Simulation summary

crystal, space group, functional, result
La2CuGe3, "Pmm2, No. 25", DFT-r2SCAN, "number of electrons in occupied 5d states per La atom 2.2; lanthanum 5d band centre (filled states only, Fermi level at zero) -2.29 eV; number of electrons in occupied 4f states per La atom 0.2; lanthanum 4f band centre (filled states only, Fermi level at zero) -1.87 eV; number of electrons in occupied 3d states per Cu atom 9.7; copper 3d band centre (filled states only, Fermi level at zero) -3.52 eV"
ordered CuGa0.5Al0.5O5As, "P21, No. 4", r²SCAN+U, number of electrons in occupied 3d states per Cu atom 9.2; Cu 3d-band center vs. VBM (occupied states) -2.84 eV; number of electrons in occupied 4s states per Ga atom 0.5; Ga 4s-band center vs. VBM (occupied states) -5.96 eV; number of electrons in occupied 4p states per Ga atom 0.8; Ga 4p-band center vs. VBM (occupied states) -3.67 eV
Na3Tl3HgBr8, "R-3m, No. 166", r²SCAN+rVV10, number of electrons in occupied 6s states per Tl atom 1.9; Tl 6s-band center vs. VBM (occupied states) -3.58 eV; number of electrons in occupied 6p states per Tl atom 0.8; number of electrons in occupied 5d states per Hg atom 10; Hg 5d-band center vs. VBM (occupied states) -5.83 eV; number of electrons in occupied 4p states per Br atom 5.5
C16H16Ag2F6N2O6S4, "P-1, No. 2", r²SCAN+rVV10, number of electrons in occupied 4d states per Ag atom 9.8; Ag 4d-band center vs. VBM (occupied states) -2.41 eV; number of electrons in occupied 2p states per C atom 2.7; C 2p-band center vs. VBM (occupied states) -5.71 eV; number of electrons in occupied 2p states per O atom 4.8; O 2p-band center vs. VBM (occupied states) -4.01 eV
TeO3, "Pnma, No. 62", DFT-r2SCAN, number of electrons in occupied 5s states per Te atom 0.7; Te 5s-band center vs. VBM (occupied states) -10.12 eV; number of electrons in occupied 5p states per Te atom 1.2; Te 5p-band center vs. VBM (occupied states) -6.08 eV; number of electrons in occupied 2p states per O atom 5.0; O 2p-band center vs. VBM (occupied states) -2.33 eV
V(PO4)Cl, C2/c, r²SCAN+U, number of electrons in occupied 3d states per V atom 3.0; V 3d-band center vs. VBM (occupied states) -3.18 eV; number of electrons in occupied 3p states per P atom 1.0; P 3p-band center vs. VBM (occupied states) -5.94 eV; number of electrons in occupied 2p states per O atom 5.0; O 2p-band center vs. VBM (occupied states) -3.72 eV
MoO3, "Pc, No. 7", r²SCAN+rVV10, number of electrons in occupied 4d states per Mo atom 3.3; Mo 4d-band center vs. VBM (occupied states) -4.05 eV; number of electrons in occupied 2p states per O atom 4.7; O 2p-band center vs. VBM (occupied states) -2.34 eV
Ba2V2OSe2F2, "I4/mmm, No. 139", DFT-r2SCAN, number of electrons in occupied 5p states per Ba atom 5.9; Ba 5p-band center vs. VBM (occupied states) -13.95 eV; number of electrons in occupied 3d states per V atom 3.6; V 3d-band center vs. VBM (occupied states) -1.77 eV; number of electrons in occupied 2p states per O atom 5.1; O 2p-band center vs. VBM (occupied states) -4.98 eV
C12H21NO2, "P-1, No. 2", r²SCAN+rVV10, number of electrons in occupied 2p states per C atom 3.0; C 2p-band center vs. VBM (occupied states) -3.96 eV; number of electrons in occupied 1s states per H atom 0.7; H 1s-band center vs. VBM (occupied states) -4.26 eV; number of electrons in occupied 2p states per O atom 4.5; O 2p-band center vs. VBM (occupied states) -3.70 eV
C15H17FeI2N2O3, "P-1, No. 2", r²SCAN+rVV10, number of electrons in occupied 2p states per C atom 2.7; C 2p-band center vs. VBM (occupied states) -5.58 eV; number of electrons in occupied 2p states per O atom 4.8; O 2p-band center vs. VBM (occupied states) -3.70 eV; number of electrons in occupied 5p states per I atom 4.9; I 5p-band center vs. VBM (occupied states) -2.34 eV
Li3LaSe3, "R-3, No. 148", DFT-r2SCAN, number of electrons in occupied 5d states per La atom 1.8; number of electrons in occupied 4f states per La atom 0.2; La 4f-band center vs. VBM (occupied states) -0.69 eV; number of electrons in occupied 4p states per Se atom 5.0; Se 4p-band center vs. VBM (occupied states) -1.19 eV
Ca2YNpN4, P2/m, DFT-r2SCAN, number of electrons in occupied 2p states per N atom 4.2; N 2p-band center vs. VBM (occupied states) -2.74 eV
Ca3Pt2In2, Pbcm, DFT-r2SCAN, "number of electrons in occupied 5d states per Pt atom 9.3; platinum 5d band centre (filled states only, Fermi level at zero) -3.06 eV; number of electrons in occupied 5s states per In atom 1.5; indium 5s band centre (filled states only, Fermi level at zero) -5.58 eV; number of electrons in occupied 5p states per In atom 2.8; indium 5p band centre (filled states only, Fermi level at zero) -2.09 eV"
Ca2PtAl4Ge2, "I4/mmm, No. 139", DFT-r2SCAN, "number of electrons in occupied 5d states per Pt atom 9.0; platinum 5d band centre (filled states only, Fermi level at zero) -5.35 eV; number of electrons in occupied 3p states per Al atom 2.1; aluminum 3p band centre (filled states only, Fermi level at zero) -4.57 eV; number of electrons in occupied 4s states per Ge atom 1.5; germanium 4s band centre (filled states only, Fermi level at zero) -8.87 eV"
Ti2PdPtCu2In2, P-4m2, DFT-r2SCAN, "number of electrons in occupied 3d states per Ti atom 2.9; titanium 3d band centre (filled states only, Fermi level at zero) -1.95 eV; number of electrons in occupied 4d states per Pd atom 9.3; palladium 4d band centre (filled states only, Fermi level at zero) -3.71 eV; number of electrons in occupied 5d states per Pt atom 8.9; platinum 5d band centre (filled states only, Fermi level at zero) -3.92 eV"
Mg2CuSi2, "C2/m, No. 12", DFT-r2SCAN, "number of electrons in occupied 3d states per Cu atom 9.7; copper 3d band centre (filled states only, Fermi level at zero) -4.07 eV; number of electrons in occupied 3p states per Si atom 3.8; silicon 3p band centre (filled states only, Fermi level at zero) -3.50 eV"
ZrCuAu, "I4mm, No. 107", DFT-r2SCAN, "number of electrons in occupied 4d states per Zr atom 3.2; zirconium 4d band centre (filled states only, Fermi level at zero) -2.78 eV; number of electrons in occupied 3d states per Cu atom 9.7; copper 3d band centre (filled states only, Fermi level at zero) -3.47 eV; number of electrons in occupied 5d states per Au atom 9.5; gold 5d band centre (filled states only, Fermi level at zero) -5.73 eV"
Pt4Cu3Zn, "I4/mmm, No. 139", DFT-r2SCAN, "number of electrons in occupied 5d states per Pt atom 9.2; platinum 5d band centre (filled states only, Fermi level at zero) -2.98 eV; number of electrons in occupied 3d states per Cu atom 9.7; copper 3d band centre (filled states only, Fermi level at zero) -2.35 eV; number of electrons in occupied 3d states per Zn atom 10; zinc 3d band centre (filled states only, Fermi level at zero) -7.06 eV"
MnAs2S4, "C2/m, No. 12", r²SCAN+rVV10, number of electrons in occupied 3d states per Mn atom 5.3; Mn 3d-band center vs. VBM (occupied states) -2.73 eV; number of electrons in occupied 4s states per As atom 1.9; As 4s-band center vs. VBM (occupied states) -10.63 eV; number of electrons in occupied 4p states per As atom 2.6; number of electrons in occupied 3p states per S atom 4.6
C32H20Cl4F6N4NiS2, "P-1, No. 2", r²SCAN+rVV10, number of electrons in occupied 2p states per C atom 2.7; C 2p-band center vs. VBM (occupied states) -5.19 eV; number of electrons in occupied 3p states per S atom 3.3; S 3p-band center vs. VBM (occupied states) -5.93 eV; number of electrons in occupied 3p states per Cl atom 5.1; Cl 3p-band center vs. VBM (occupied states) -3.10 eV
TlBa2(OH)7, C2/c, DFT-r2SCAN, number of electrons in occupied 2p states per O atom 5.1; O 2p-band center vs. VBM (occupied states) -2.07 eV; number of electrons in occupied 1s states per H atom 0.3; H 1s-band center vs. VBM (occupied states) -4.77 eV
PdPt2Bi2, R-3m, DFT-r2SCAN, "number of electrons in occupied 4d states per Pd atom 9.4; palladium 4d band centre (filled states only, Fermi level at zero) -2.94 eV; number of electrons in occupied 5d states per Pt atom 9.1; platinum 5d band centre (filled states only, Fermi level at zero) -3.16 eV; number of electrons in occupied 6s states per Bi atom 1.8; bismuth 6s band centre (filled states only, Fermi level at zero) -11.18 eV"
ZrAl7, Fm-3m, DFT-r2SCAN, "number of electrons in occupied 4d states per Zr atom 3.5; zirconium 4d band centre (filled states only, Fermi level at zero) -2.53 eV; number of electrons in occupied 3p states per Al atom 2.0; aluminum 3p band centre (filled states only, Fermi level at zero) -4.15 eV"
Nd3B2N4, "Immm, No. 71", DFT-r2SCAN, "number of electrons in occupied 5d states per Nd atom 1.6; neodymium 5d band centre (filled states only, Fermi level at zero) -3.52 eV; number of electrons in occupied 2p states per B atom 1.6; boron 2p band centre (filled states only, Fermi level at zero) -4.70 eV; number of electrons in occupied 2p states per N atom 4.0; nitrogen 2p band centre (filled states only, Fermi level at zero) -3.77 eV"
CaY2Pt3, P4/mmm, DFT-r2SCAN, "number of electrons in occupied 4d states per Y atom 2.1; yttrium 4d band centre (filled states only, Fermi level at zero) -3.17 eV; number of electrons in occupied 5d states per Pt atom 9.2; platinum 5d band centre (filled states only, Fermi level at zero) -3.30 eV"
CsScAmSe5, "Cmcm, No. 63", r²SCAN+rVV10, "number of electrons in occupied 5p states per Cs atom 6.0; cesium 5p band centre (filled states only, Fermi level at zero) -8.20 eV; number of electrons in occupied 3d states per Sc atom 1.6; number of electrons in occupied 6d states per Am atom 2.2; number of electrons in occupied 5f states per Am atom 6.3; americium 5f band centre (filled states only, Fermi level at zero) -1.08 eV"
CsAgVBr6, "C2, No. 5", r²SCAN+U+rVV10, number of electrons in occupied 5p states per Cs atom 6.0; Cs 5p-band center vs. VBM (occupied states) -7.35 eV; number of electrons in occupied 4d states per Ag atom 9.6; Ag 4d-band center vs. VBM (occupied states) -3.30 eV; number of electrons in occupied 3d states per V atom 3.4; V 3d-band center vs. VBM (occupied states) -1.81 eV
CoFeGe2O6, "C2/c, No. 15", r²SCAN+U, number of electrons in occupied 4p states per Ge atom 1.0; Ge 4p-band center vs. VBM (occupied states) -6.52 eV; number of electrons in occupied 2p states per O atom 5.1; O 2p-band center vs. VBM (occupied states) -4.89 eV
Ba3Zn2In2Sn4, "P-3m1, No. 164", DFT-r2SCAN, "number of electrons in occupied 5p states per In atom 1.9; indium 5p band centre (filled states only, Fermi level at zero) -3.61 eV; number of electrons in occupied 5s states per Sn atom 1.6; tin 5s band centre (filled states only, Fermi level at zero) -7.25 eV; number of electrons in occupied 5p states per Sn atom 3.7; tin 5p band centre (filled states only, Fermi level at zero) -2.02 eV"
Zr3Al5, Cmcm, DFT-r2SCAN, "number of electrons in occupied 4d states per Zr atom 3.3; zirconium 4d band centre (filled states only, Fermi level at zero) -1.87 eV; number of electrons in occupied 3p states per Al atom 2.2; aluminum 3p band centre (filled states only, Fermi level at zero) -3.03 eV"
ScAgAl, P-6m2, DFT-r2SCAN, "number of electrons in occupied 3d states per Sc atom 1.8; scandium 3d band centre (filled states only, Fermi level at zero) -1.67 eV; number of electrons in occupied 4d states per Ag atom 9.7; silver 4d band centre (filled states only, Fermi level at zero) -5.44 eV; number of electrons in occupied 3p states per Al atom 2.7; aluminum 3p band centre (filled states only, Fermi level at zero) -2.42 eV"
NbMnAs2, Pnma, DFT-r2SCAN, "number of electrons in occupied 4d states per Nb atom 4.4; niobium 4d band centre (filled states only, Fermi level at zero) -3.09 eV; number of electrons in occupied 3d states per Mn atom 5.6; manganese 3d band centre (filled states only, Fermi level at zero) -3.22 eV; number of electrons in occupied 4s states per As atom 1.6; arsenic 4s band centre (filled states only, Fermi level at zero) -11.93 eV"